Calculated properties

LAK on r2SCAN geometries predicts that a Zn atom (bonded to 4 O; 3.49 Å from the defect) at an O vacancy (charge 0; the missing O was bonded to 1 In, 1 Ga and 1 Zn; nearest metals In at 1.4 Å, Ga at 1.4 Å, Zn at 2.6 Å, Zn at 3.4 Å and Zn at 3.5 Å) in low-density amorphous InGaZnO4 (5.24 g/cm³) (remark: such values missed their lab check; a learned potential made the glass) has a quadrupole coupling C_Q of ⁶⁷Zn of -22.5 MHz.